Computed values

W (Pm-3n), interstitial H, under 1 bar of H2, if no compound forms | DFT-r2SCAN | base-10 logarithm of the solid solubility of hydrogen at 100 °C in atoms per matrix atom: -11.0 | base-10 logarithm of the solid solubility of hydrogen at 400 °C in atoms per matrix atom: -7.5 | base-10 logarithm of the solid solubility of hydrogen at 800 °C in atoms per matrix atom: -5.9